First-principles data

formula, symmetry, functional, reflectivity for light of wavelength 450 nm [%], reflectivity for light of wavelength 550 nm [%], reflectivity for light of wavelength 633 nm [%], reflectivity for light of wavelength 650 nm [%]
WRuRhPt, #47, r²SCAN, 66, 67, 67, 67
Nb4RhC2, #63, r²SCAN, 49, 54, 57, 59
La3Zn2Al3, Cmcm, r²SCAN, 59, 59, 58, 59
CrMnNi2, #119, r²SCAN, 61, 57, 58, 58
TaNb6W5, #71, r²SCAN, 53, 54, 57, 58
L21 Ni2TiSn, -, r²SCAN, 52, 44, 45, 45
Sc4Ir2PdGa, #166, r²SCAN, 33, 35, 44, 47
Li4Pt2CdZn, #115, r²SCAN, 58, 67, 73, 74
RuAl3, #63, r²SCAN, 45, 43, 46, 47
CuAg2Zn3, #65, r²SCAN, 54, 58, 87, 89
ScTi2N3, Immm, r²SCAN, 14, 24, 71, 76
Ca3Pd7Zn2, #166, r²SCAN, 54, 57, 62, 63
YV2Al20, #227, r²SCAN, 64, 66, 68, 69
Sr6RhPd, #12, r2SCAN+rVV10, 43, 58, 59, 58
WRe3Be8, #156, r²SCAN, 51, 58, 55, 55
Nb6PdAu, Cmmm, r²SCAN, 57, 69, 72, 73
Pd3Pt3Ge2, Pmmm, r²SCAN, 66, 64, 62, 62
AgAu3Si, Amm2, r²SCAN, 62, 66, 68, 69
Ni3Ir, Pmm2, r²SCAN, 68, 69, 70, 70
Yb2ScSbO6, #14, r²SCAN, 11, 3, 21, 24
YScCu2, P4/mmm, r²SCAN, 33, 43, 42, 45
Rb2KZnF6, I4/m, r²SCAN, 23, 6, 3, 3
NaPb3, Pm-3m, r²SCAN, 79, 84, 85, 85
Sr2AuGa4Ge3, #115, r²SCAN, 57, 60, 64, 63